1. kesterite-type CZTS, substitutional Ca on the Zn site (Ca_{Zn}), substitution level 1/4: r²SCAN ΔE_sub -1.8 eV
2. RbZnP (space group P-6m2), Se substituting for P, 1 in 12: r²SCAN (remark: doubtful) ΔE_sub -0.3 eV
3. Cd4Zn4S7Se (space group P3m1), substitutional Ga on the Zn site (Ga_{Zn}) (site 3 of 4), substitution level 1/12: PBEsol ΔE_sub 1.2 eV
4. MgCd5S2Te4 (space group P3m1), P substituting for Te (site 3 of 4), 1 in 12: HSE06 (remark: doubtful: it includes the strain energy of another functional's geometry) ΔE_sub 1.9 eV
5. PdPt3S4 (space group P42/m), Cl substituting for S, 1 in 16: PET-MAD-S 1.6 (machine-learned potential) ΔE_sub 1.1 eV
6. BaAg2SiSe2Te2 (space group Fmm2), Br substituting for Se, 1 in 8: PBEsol (remark: doubtful) ΔE_sub 0.3 eV
7. Hf2Ta2CN3 (space group P-3m1), substitutional vanadium on the Ta site, substitution level 1/8: PBEsol ΔE_sub 0.7 eV
8. Mn2Co21B6 (space group Fm-3m), Ni substituting for Co (3-fold site), 1 in 21: r2SCAN+rVV10 (remark: doubtful: it includes the strain energy of another functional's geometry) ΔE_sub -0.3 eV